r2SCAN+rVV10//rev-vdW-DF2 predicts that SiO adsorbed on Al/Rh-terminated RhAl(110) (remark: the same calculation in rev-vdW-DF2 missed its lab check on binding energies) has an adsorption Gibbs free energy ΔG_ads(T, p) at T = 200 °C and p = 10 Pa, harmonic approximation of -1.93 eV, an adsorption Gibbs free energy ΔG_ads(T, p) at T = 300 °C and p = 10 Pa, harmonic approximation of -1.68 eV and an adsorption Gibbs free energy ΔG_ads(T, p) at T = 400 °C and p = 10 Pa, harmonic approximation of -1.43 eV.
ωB97M-V/SMD//B3LYP-D4 with 12 explicit outer waters plus a DLPNO-CCSD(T) correction found without them predicts that the formation of [Zn(C3H4N2)(OH)(H2O)3]⁺ from [Zn(H2O)6]²⁺ and C3H3N2⁻ with release of 2 H2O in aqueous solution (ligand, in any protonation state: pyrazole) (remark: the same calculation in ωB97M-V/SMD missed its lab check; the method's mean absolute error on like measurements is 2.3 log units) has a lg K for complex formation at 25 °C of 9.9.
transition-state theory on optB88-vdW//r2SCAN+rVV10 predicts that tris(cyclopentadienyl)lanthanum adsorbed on a-SiO2 slab with 4.1 surface OH per nm² (1.45 nm² of surface per supercell) (remark: not checked against measurements; one patch of a glass that a learned potential made; the slab has a lower form) has an Arrhenius Ea for molecular desorption at 250 °C of 1.64 eV, a log10[k_des,mol (s⁻¹)] at 150 °C of -1.6, a log10[k_des,mol (s⁻¹)] at 250 °C of 2.2, a log10[k_des,mol (s⁻¹)] at 350 °C of 4.7 and a log10[k_des,mol (s⁻¹)] at 450 °C of 6.5.
r2SCAN predicts that N occupying the oxygen site in a-InGaZnO4 (original O-site coordination: 1 Ga + 3 In at 1.83, 2.11, 2.18 and 2.27 Å, respectively) (remark: a learned potential made the glass; not checked against measurements, and a related check on crystals missed; one site in one model) has an energy change on filling the oxygen vacancy from ½N2 (charge 0 before and -1 after, Fermi level at the conduction band edge, negative if favourable) of 0.20 eV and an energy change on filling the oxygen vacancy from ½N2 (charge +2 before and -1 after, Fermi level at the conduction band edge, negative if favourable) of 0.08 eV.
r2SCAN predicts that substitutional boron adjacent to substitutional indium (BSi–InSi) in Si (trigonal C_3v center, charge q = -1) has an average B–Si bond length (3 bonds of the defect B, 64-site supercell, single k-point) of 2.044 angstrom and a total spin moment m_spin of 1 μB.
r2SCAN gives Re substituting for Ir at the (111) coherent twin boundary in Ir (No. 225) (remark: not checked against measurements; the reference site may not be converged) an E_seg at the site nearest the fault plane, negative for binding of -0.094 eV.
optB88-vdW//r2SCAN+rVV10 gives the reaction PhSH → S* + C6H5* + H* (in which further bonds part too; PhSH = benzenethiol) on bare ruthenium(0001) (1.01 nm² of surface per supercell) (remark: r2SCAN+rVV10 missed its lab check on barriers) an activation energy from the adsorbed state of 0.41 eV and a transition-state energy relative to the separated reactants of -2.35 eV.
ωB97X-D3(BJ) gives gaseous Nb(CH3O)5 a μ_tot of 1.19 D.